Calculations on LuF3 [Pm-3m] with TM yield a computed maximum gap around the Fermi energy of 5.754 eV and a computed E<sub>LUMO</sub> − E<sub>HOMO</sub> of 5.754 eV.